| formula | symmetry | system | theory | lowest zone-center optical phonon frequency (negative if imaginary) [cm-1] |
|---|---|---|---|---|
| monoclinic ordered Ga$_{0.75}$Al$_{0.25}$P$_{0.25}$Sb$_{0.75}$ | Cm | biaxial ε$_∥$ = -2%, (010) plane | DFT-r2SCAN | 49.63 |
| rhombohedral CsBrF$_6$ | R$\bar{3}$m | biaxial ε$_∥$ = +2.25%, (11$\bar{2}$0) plane | PET-OMat-S+D3(BJ) (machine-learned potential) | 23.00 |